* MoMnFeGa (space group F-43m, cubic), Sn_Ga, 1 out of 8: HSE06 density of states within about 0.4 eV of the Fermi energy 0.147 states/eV per atom
* ScFeCo2C (space group P4/mmm, tetragonal): HSE06 density of states within about 0.4 eV of the Fermi energy 0.205 states/eV per atom, spin polarization near the Fermi level -14.33 %, maximum site-projected spin moment 2.522 Bohr magnetons
* SrCuGe (space group P4/nmm, tetragonal), V_Cu⁰, cell size N_atoms = 24: r²SCAN+SOC density of states within about 0.4 eV of the Fermi energy 0.539 states/eV per atom
* Mg3PtGa3Ge2 (space group P-62m), As substituting for Ge, 16.7% As: vdW-DF-C09 (remark: doubtful) density of states within about 0.4 eV of the Fermi energy 0.199 states/eV per atom